Simulation summary

1. SrEuAg2Cu2Ge4 [C222]: HSE06 calculated band gap 0.0 eV
2. XeC$_{2}$O$_{4}$F$_{2}$ [No. 12]: LDA (remark: doubtful: it includes the strain energy of another functional's geometry) energy of formation -1.2 eV/atom
3. Nb$_{2}$Si$_{3}$C$_{5}$ [No. 119]: MACE-MPA-0 (machine-learned potential) bulk modulus 184 GPa
4. Mn2Co5Si [Pbam]: r²SCAN (remark: doubtful: the cells may differ in a second way, such as a distortion that only some of them made, so their differences needn't come from the stated change) net moment 1.7 μB/atom
5. Cd$_{3}$PbTe$_{4}$ [No. 221], on the lattice of Hg3PbTe4: r²SCAN calculated band gap 0.0 eV
6. B2PAs [R3m]: DD-PBE0 calculated band gap 1.6 eV
7. Mn$_{2}$MoS$_{2}$Se$_{4}$ [No. 156]: LDA net moment 0.2 μB/atom
8. Fe$_{2}$Pd$_{2}$Ni$_{3}$ [No. 12]: PET-OMat-S (machine-learned potential) volume 12 Å³/atom
9. TiPtAu$_{7}$ [No. 44]: SG4 (remark: doubtful: it relaxed to a cell whose proportions differ from the given one's by over 8%) energy of formation -0.1 eV/atom
10. Fe$_{7}$Mn [No. 65]: PBEsol energy of formation 0.0 eV/atom
11. In4Al2PSb5 [P3m1]: PET-OMAD-S (machine-learned potential) bulk modulus 46 GPa
12. Sr2LaMn2O7 [I4mm], spins alternating (110) planes: PBEsol net moment 0.0 μB/atom
13. Ir2Ga2Ge [P-3m1]: LDA (VWN) density of states within about 0.2 eV of the Fermi level 0.358 states/eV per atom
14. TiWCSi [No. 160]: MACE-MPA-0 (machine-learned potential) bulk modulus 187 GPa
15. double perovskite Cs$_{2}$NaYbCl$_{6}$, -2.4% biaxial strain in the (001) plane: r²SCAN volume 29 Å³/atom
16. Mg$_{6}$Te$_{5}$Se [No. 12]: WC volume 25 Å³/atom